We ran r²SCAN on Sc3Hf2TiC4 [P3m1] and found that its shear modulus is 97 GPa and its Young's modulus of elasticity is 234 GPa. When Ti7C6Te [P63/mmc] is calculated with GGA-PBEsol, the shear modulus is 147 GPa and the Young's modulus of elasticity is 360 GPa. We ran GGA-PBEsol on CuGa [P-6m2] and found that its shear modulus is 40 GPa and its Young's modulus of elasticity is 107 GPa. When Mn3FeCo4Bi2 [I4/mmm] is calculated with r²SCAN, the shear modulus is 53 GPa and the Young's modulus of elasticity is 133 GPa.